## Ba2NCl in R-3m
HSE06 results
calculated bandgap energy: 1.89 eV

## potassium lithium selenide KLi3Se2 in P-3m1, #164
r²SCAN+rVV10 results
low-frequency dielectric constant: 10.1

## Cu4CdSeI4 in I-4m2, #119
r²SCAN results
electron effective mass: 0.22 m₀

## Ni2AlSi3 in P-4m2
PBEsol results
electrical resistivity of a square nanowire 8 nm wide at 300 K: 18.5 micro-ohm cm